Simulation summary

formula, space group, system, functional, result
Y3Al4Ge2, P31m, -, DFT (PBEsol), density of states within about 0.4 eV of the Fermi level 0.409 states/eV per atom
Sc4GeSe3, I4/mmm, "neutral Sc self-interstitial, periodic cell with 32 atoms", DFT (LDA), density of states within about 0.4 eV of the Fermi level 0.497 states/eV per atom
ZrScSi, P31m, "Al dopant on a Si site (next to 6 Sc and 3 Zr), sublattice concentration 1/18", HSEsol, density of states within about 0.4 eV of the Fermi level 0.735 states/eV per atom
η2-CuAl, C2/m, -, hybrid DFT (HSE06), density of states within about 0.4 eV of the Fermi level 0.170 states/eV per atom
ZrTa5Mo6, Immm, -, hybrid DFT (HSE06), density of states within about 0.4 eV of the Fermi level 0.787 states/eV per atom
ZrHfCN, P3m1, "neutral Hf vacancy (next to 3 C and 3 N), periodic cell with 32 atoms", hybrid DFT (HSE06), density of states within about 0.4 eV of the Fermi level 0.236 states/eV per atom
Mg2VO4, Fd-3m, -, optB88-vdW, density of states within about 0.4 eV of the Fermi level 0.370 states/eV per atom; spin polarisation near the Fermi level 99.88 %; largest spin moment on one atom 0.944 μB
Sr4Zn3Si, Pmm2, -, hybrid DFT (HSE06), density of states within about 0.4 eV of the Fermi level 0.578 states/eV per atom